DFT results

Q: What does DFT-PBEsol give for Ru4Mo3 in I4/mmm (on the lattice of W4Mo3)?
A: The calculated VBM–CBM gap is 0.0 eV.

Task: estimate the DFT-HSE06 result for FeMn₄Ni₄Pt in P4mm (+0.8% isotropic strain within the (001) plane).
Answer: calculated VBM–CBM gap 0.0 eV

Q: What does LDA (VWN) give for GeSSe₅Sn₂ in P3m1 (remark: doubtful: the gap is so narrow that the bands may be crossed or inverted)?
A: The calculated VBM–CBM gap is 0.0 eV.

Q: What does HSE06+D3 give for C₅H₅Cl₃Zr in P2₁/m (at a pressure of 1.5 GPa)?
A: The calculated VBM–CBM gap is 4.5 eV.

Task: estimate the DFT (LDA) result for O₈Sb₂Sr₃ in R-3m (+2% isotropic strain within the (0001) plane).
Answer: calculated VBM–CBM gap 2.5 eV

Task: estimate the DFT-HSE06 result for AuCu₃S₂ in R32.
Answer: calculated VBM–CBM gap 1.7 eV

Q: What does DFT-PBEsol give for ZrMoSi in Pnma?
A: The calculated VBM–CBM gap is 0.0 eV.

Task: estimate the BEEF-vdW result for Cu₂KRb₃Sb₂ in Pm.
Answer: calculated VBM–CBM gap 1.0 eV